compound  symmetry  method  result
kagome Fe3Sn2  -  r2SCAN  shear modulus 42 GPa; E 109 GPa
Cs8La10N2S17  Cm  r2SCAN  theoretical VBM–CBM gap 1.69 eV